Calculations on the reaction Si-O + H2O → Si-OH + H-O of one molecule with one Si-O bond in vitreous Al2SiO5 (one representative site, d(Si–O) = 1.6 Å, ∠Si–O–Si = 137°, attacked Si bound to 4 O, leaving O to 2 Si) with transition-state theory on r2SCAN+rVV10 (remark: not checked against measurements; a learned potential made the glass; other bonds change too; includes the molecule's move from another atom, where it may react more easily; rough, as the saddle's unstable mode wasn't resolved; the attacked bond doesn't fully break; a higher saddle may lie on the way; no tunnelling or back reaction) yield a log10 of the pre-exponential factor in s⁻¹ at 25 °C, including the zero-point contribution of 12.5, a log10 of the pre-exponential factor in s⁻¹ at 400 °C, including the zero-point contribution of 12.6 and a log10 of the pre-exponential factor in s⁻¹ at 900 °C, including the zero-point contribution of 12.6.

Calculations on gaseous Al(HCOO)F2 with ωB97X-D3(BJ) yield a dipole moment of 3.56 D.

With r2SCAN+rVV10//rev-vdW-DF2, we obtain for the reaction CH3CH* → CH2CH* + H* on Ir(211) (remark: not checked against measurements) a ΔrE for separately adsorbed species of -0.71 eV.

With LDA, we obtain for polar orthorhombic (Pca21) Hf0.5Zr0.5O2 with Al on 6.25% of the cation sites and compensating vacancies on 1.56% of the O sites (biaxially strained (-3%) (001) film, single Hf15Zr15Al2O63 SQS, coherent polarization reversal, O-crossing path through Pbcm (cation planes traversed)) (remark: not checked against measurements) a ferroelectric switching barrier of 100.1 meV per formula unit, an energy of the switched state referenced to the as-built state, dopants staying on the same sites of 14.9 meV per formula unit and a Ps = ΔP/2 along the c axis of 71.7 μC/cm².

Calculations on a nitrogen-on-gallium antisite defect (N_{Ga}) in wurtzite GaN (P63mc) (charge +1, spin 1/2, about C3v symmetry, nucleus: N with 3 Ga at 1.87 Å, 2.5 Å from the atom with the most spin) with PBEsol on HSE06 geometries yield an a_iso(¹⁴N) of 28.3 MHz, a nitrogen-14 anisotropic hyperfine parameter (A∥ − a)/2 of 10.2 MHz, a ¹⁴N quadrupole coupling constant e²qQ/h of -0.52 MHz and a N↑ − N↓ in the atom's Voronoi cell of 0.217 electrons.

With r2SCAN, we obtain for a Ga atom (bonded to 4 O at 1.79 to 1.90 Å) (the lower in coupling of 2 such) in amorphous oxide with a metal composition of In:Ga:Zn = 3:1:1 (pristine structure from quench run 4) (remark: such values missed their lab check; a learned potential made the glass) a quadrupole interaction constant C_Q of the ⁷¹Ga nucleus of 17.5 MHz and a ηQ of 0.68.

Calculations on Cu interstitial at the (111) CTB in SiC (F-43m) (rotation twin, q = +1) with PBEsol on r2SCAN geometries (remark: not checked against measurements) yield a minimum segregation energy over sites in the planar fault, for the side of the polar fault on which the defect has the lower energy, negative if bound to the fault of 0.128 eV and a minimum segregation energy over sites near the planar fault, for the side of the polar fault on which the defect has the lower energy, negative if bound to the fault of 0.028 eV.

With TASK on r2SCAN geometries, we obtain for 4H-SiC:Sn (P63mc, 0.781% of Si sites, [Sn] = 3.8×10²⁰ cm⁻³) (periodic neutral impurity centers of 3m symmetry, hexagonal site with a first shell of 4 C, pristine r2SCAN lattice vectors, non-SOC calculation) (remark: not checked against measurements; another form is close in energy, and other methods may prefer it) a host-band free-carrier density normalised to the dopant density of 0.00.

With rev-vdW-DF2, we obtain for gaseous HfC10H30N6Si in the saturated vapor over solid Hf2(C6H18N4Si)2(NMe2)4 (C6H18N4Si has SMILES CN(C)[Si]([N-2])(N(C)C)N(C)C) (P21/c phase, molecular solid, 2 formula units in each primitive cell) (remark: this method missed its lab check on differences between like compounds; melting and decomposition are ignored; this method overstates metal-organics' vapor pressures, on average over tenfold; this functional's sublimation energies depend on the pseudopotentials) a mole fraction x at the 1 Torr vapor-pressure temperature of 2.2e-13.

Calculations on an In atom (bonded to 6 O at 2.11 to 2.34 Å) in InGaZnO4 (amorphous, low density, 5.53 g/cm³) (pristine structure from quench run 8) with r2SCAN with semicore states (remark: such values missed their lab check, which had only other elements; a learned potential made the glass; the sign means little, as η is near 1) yield a QCC C_Q for In-115 of -213 MHz.

With PBEsol ΔSCF on r2SCAN+rVV10 geometries, we obtain for a C atom (in C5H7O2; bonded to H and 2 C) of reacted acetylacetone (enol) (split into C5H7O2 (on In) and H (on O)) on adsorbate-free In2O3(111) in the bixbyite structure (adsorbed at a surface density of 0.56 × 10¹⁴ per cm²) (remark: not checked against measurements; other products may be lower) a BE(C 1s) − BE(C 1s of C bonded to H and 2 C in Hacac gas) of -0.65 eV.

With B2GP-PLYP-D3(BJ)//ωB97X-D3(BJ), we obtain for the gas-phase ion-pair formation e⁻ + MoCp(CO)2(NO) → MoCp(CO)(NO)⁻ + CO⁺ + e⁻ (remark: not checked against measurements; spin-contaminated) a thermodynamic threshold (T = 0 K) of 15.30 eV.